Computed values

Formula; Space group; Case; Theory; Remark; Result
F-adsorbed W(110) (θ = 1.2 F/nm², initially adsorbate-free surface); -; 0.85 nm² cell; r2SCAN+rVV10; -; number of broken back bonds in the cell 0.0
RP Ba₂SnO₄; -; stress-free, space group I4/mmm; r2SCAN+rVV10; not checked against measurements; "effective coordination number of Sn 6; largest displacement of Sn from its ideal site 0.00 Å; largest displacement of O from its ideal site 0.01 Å"
an O vacancy with added H near the interface of amorphous SiO2 on amorphous InGaZnO4 (model 2); -; 6.4 Å into the amorphous InGaZnO4 from interface 2; HISS; "one site in one model; includes a wider rearrangement of the stack; a lower structure may be missing; the passivant doesn't stay bonded at the defect; not checked against measurements"; "binding energy (positive if bound) relative to a free H atom (Fermi level at the VBM of amorphous InGaZnO4) 5.98 eV; binding energy (positive if bound) relative to a free H atom (Fermi level at mid-gap of amorphous InGaZnO4) 4.21 eV; binding energy (positive if bound) relative to a free H atom (Fermi level at the CBM of amorphous InGaZnO4) 2.43 eV"
MgO; Fm3̄m; O primary knock-on atom (PKA), bonded to 6 Mg, 184-atom cell at 0 K, kicked about 3° off [110], 44° from pointing at a bonded neighbour, on a line that passes 0.2 Å from the O atom 3.0 Å ahead, one trajectory after a recoil of 20.6 eV; r2SCAN molecular dynamics; -; "distance of the struck atom from its site (at 27.66 fs) 2.40 Å; distance of the struck atom from its site (at 43.52 fs) 2.82 Å; distance of the struck atom from its site (at 62.27 fs) 2.87 Å; distance of the struck atom from its site (at 92.27 fs) 2.62 Å; distance of the struck atom from its site (at 139.59 fs) 2.79 Å; distance of the struck atom from its site (at 208.84 fs) 2.86 Å"
gas-phase dissociative ionization e⁻ + BCl2(NHMe) → BCl(NHMe) + Cl⁺ + 2 e⁻; -; -; B2GP-PLYP-D3(BJ)//ωB97X-D3(BJ); not checked against measurements; thermochemical threshold energy at 0 K 18.00 eV
amorphous In-Ga-Zn oxide (In:Ga:Zn = 1:1:4); -; "O atom (bonded to 1 In, 1 Ga and 1 Zn; 3.08 Å from the defect) at interstitial H (charge -1; as H on metal; nearest metals In at 1.8 Å, Ga at 2.4 Å, Zn at 2.6 Å, Zn at 2.7 Å and Ga at 3.3 Å)"; r²SCAN; "such values missed their lab check; a learned potential made the glass; usually not the lowest form at this charge; the sign means little, as η is near 1"; "quadrupole coupling C_Q of ¹⁷O -3.75 MHz; field-gradient asymmetry η 0.95"
gaseous In(O2CH); -; name: (formato)indium; B2GP-PLYP-D3(BJ)//ωB97X-D3(BJ); not checked against measurements; "vertical ionization energy 9.28 eV; adiabatic ionization energy 9.15 eV; vertical electron affinity 0.19 eV; adiabatic electron affinity 0.28 eV; anion vertical detachment energy 0.42 eV"
heavily doped Ge (Fd-3m) with Ga substituting for 0.781% of the host atoms (3.4×10²⁰ cm⁻³); -; periodic array of neutral dopants, at the undoped r2SCAN lattice, no spin-orbit coupling, conduction band edge taken at L; LAK on r2SCAN geometries; not checked against measurements; "Fermi level below the valence band edge 0.206 eV; Fermi level below the conduction band edge 0.933 eV"
gas-phase ligand exchange Al(CH3CH(CH3)O)(CH3)2 + Zn(C2H5)2 → Al(CH3CH(CH3)O)(C2H5)(CH3) + Zn(C2H5)(CH3); -; -; ωB97X-D3(BJ); -; "Al-C distance (reacting bond in the first reactant) 1.95 Å; Al-C Mayer bond order (reacting bond in the first reactant) 1.08; Hirshfeld charge on the Al in the first reactant 0.61 e; Zn-C distance (reacting bond in the second reactant) 1.96 Å; Zn-C Mayer bond order (reacting bond in the second reactant) 0.97; Hirshfeld charge on the Zn in the second reactant 0.48 e"
amorphous SiO₂ surface with an OH density of 4.1 nm⁻²; -; "bis(acetylacetonato)dicarbonylruthenium adsorbed on a full inhibitor layer of bis(dimethylamino)dimethylsilane (bound by SiMe2(NMe2)2 + H* → SiC4H12N* + C2H7N; 2.1 per nm²), less one molecule per cell,, 1.45 nm² cell"; transition-state theory on rev-vdW-DF2//r2SCAN+rVV10; "not checked against measurements; one patch of a glass that a learned potential made; the reference layer relaxed to a lower form; the slab has a lower form; with estimated vibrations"; "Arrhenius activation energy of molecular desorption (250 °C) 0.84 eV; log10 of the rate constant of molecular desorption in s⁻¹ (150 °C) 8.7; log10 of the rate constant of molecular desorption in s⁻¹ (250 °C) 10.6; log10 of the rate constant of molecular desorption in s⁻¹ (350 °C) 11.9"
diamond cubic Si; Fd-3m; As on Si's site next to Zn on Si's site, charge +1, spin 1, about C3v symmetry, nucleus: Si with 3 Si at 2.33 to 2.35 Å and 1 Zn at 2.44 Å, 2.44 Å from the atom with the most spin, mean of 3 alike; HSE; "the ground state is unsure; probably depends on the cell's size"; "net spin on the atom (in its Voronoi cell) 0.210 electrons; net s spin on the atom (in its PAW sphere) 0.008 electrons; net p spin on the atom (in its PAW sphere) 0.088 electrons; net d spin on the atom (in its PAW sphere) 0.003 electrons"
amorphous InGaZnO₄ cooled from the melt at 270 K/ps; -; "Ga atom (bonded to 4 O; 3.85 Å from the defect) at interstitial H (charge +1; as a hydroxyl; nearest metals Zn at 2.3 Å, In at 2.5 Å, Zn at 2.8 Å, In at 2.9 Å and Zn at 3.1 Å)"; r²SCAN; "not checked against measurements; a learned potential made the glass; without the cell's charged background, about 0.2 eV higher per unit of positive charge; with the core hole its sign may differ"; "initial-state Ga 1s binding-energy shift (relative to its element's mean in the defect-free film) -0.14 eV; initial-state Ga 1s binding-energy shift (relative to the same atom without the defect) 0.07 eV"
the gas-phase ion-pair formation e⁻ + SiHFI → SiHF⁺ + I⁻ + e⁻; -; -; ωB97M-V//ωB97X-D3(BJ); not checked against measurements; thermochemical threshold energy at 0 K 8.21 eV
amorphous oxide with a metal composition of In:Ga:Zn = 4:2:3; -; "Zn atom (bonded to 4 O; 3.79 Å from the defect) at an O vacancy (charge 0; the missing O was bonded to 2 In, 1 Ga and 1 Zn; nearest metals In at 1.7 Å, Zn at 1.9 Å, In at 2.5 Å, Ga at 2.6 Å and Zn at 3.5 Å)"; LAK on r2SCAN geometries; "such values missed their lab check; a learned potential made the glass; it may ionize in a larger cell"; quadrupole coupling C_Q of ⁶⁷Zn 27.0 MHz
zinc-blende InP; F-43m; Pt on In's site, charge -1; r²SCAN; rough, as its electronic state depends on the k-points; displacement of Pt from the lattice site 0.02 Å
clean ruthenium (0001) surface; -; "reaction C5H7O2* + H2O → Hacac + OH* at a full inhibitor layer of acetylacetone (enol) (bound by Hacac → C5H7O2* + ½ H2; 2.5 per nm²), 1.57 nm² cell"; rev-vdW-DF2//r2SCAN+rVV10; r2SCAN+rVV10 missed its lab check on layers' densities and losses; "reaction energy (from the separated reactants to the adsorbed products) -0.18 eV; reaction energy (from the separated reactants to the separated products) 0.88 eV; desorption energy of the gaseous product 1.06 eV"